Within HSE, Ag on the Sn site (Ag_Sn) in chalcopyrite cadmium tin diarsenide (1 in 8) (remark: doubtful: it includes the strain energy of another functional's geometry) is found to have a ΔE_sub of 2.77 eV.